Simulation summary

SiOCH model surface of methylated a-SiO₂ (2.8 Si-CH₃/nm², 1.4 OH/nm²), reaction Mo(MeCp)(CO)2(NO) → Mo(MeCp)(CO)(NO)* + CO (Mo(MeCp)(CO)2(NO) = dicarbonyl(methylcyclopentadienyl)(nitrosyl)molybdenum), 1.45 nm² surface unit cell
functional: r²SCAN+rVV10
remark: not checked against measurements; one patch of a glass that a learned potential made; the slab may have a lower form
E(separated products) − E(separated reactants): 1.21 eV

first TS of Si-O cleavage (SiO₂ cluster model Si(OSiH₃)₂(OH)-OSiH₃, etching species F⁻, aqueous), 3 further explicit waters, etchant at 1 mol/L, associative path; at this point: Si-F forms
functional: ωB97M-V/SMD//B3LYP-D4
WBI(Si–O_leaving): 0.69
IAO partial charge of the central Si: 1.90 e
leaving O atom charge (IAO): -1.01 e
Si-F Wiberg bond order (forming bond): 0.24

CoCl₂(OH)(g) dissociating to CoCl₂(g) and OH(g)
functional: PBE0-D3(BJ)//ωB97X-D3(BJ)
remark: not checked against measurements
energy required to break the bond at T = 0 K: 1.95 eV

OH-terminated amorphous Al₂O₃ (7.2 OH nm⁻²), MoCl5 adsorbed on a full inhibitor layer of benzenethiol (bound by PhSH + OH* → C6H5S* + H2O; 2.7 per nm²), less one molecule per cell,, 1.11 nm² surface unit cell
functional: transition-state theory on rev-vdW-DF2//r²SCAN+rVV10
remark: not checked against measurements; one patch of a glass that a learned potential made; the slab has a lower form; with estimated vibrations
activation energy for molecular desorption from the Arrhenius equation at 400 °C: 1.45 eV
base-10 logarithm of the rate constant for desorption of the intact molecule in s⁻¹ at 250 °C: 5.5
base-10 logarithm of the rate constant for desorption of the intact molecule in s⁻¹ at 400 °C: 8.6
base-10 logarithm of the rate constant for desorption of the intact molecule in s⁻¹ at 550 °C: 10.5